DFT results

r2SCAN+D3(BJ)-ATM run on Ga2BaSeSTe2 (Ama2, No. 40) (remark: doubtful: it includes the strain energy of another functional's geometry) finished: BaGa2Se2Te2–BaGa2S2Te2 mixing energy (Cccm endmembers as reference) = 0.908 meV atom⁻¹